Computed values

aqueous [SnCl(H₂O)₅]³⁺ ion, octahedral, singlet | B3LYP-D4/C-PCM with no outer waters | bond distance R(Sn–Cl) 2.323 Å | shortest Sn–O(water) distance 2.123 Å | longest Sn–water bond distance 2.130 Å
aqueous [SnCl2(OH)]⁻, trigonal pyramidal, singlet | B3LYP-D4/C-PCM with no outer waters | bond distance R(Sn–Cl) 2.584 Å | Sn–O(hydroxide) bond distance 2.096 Å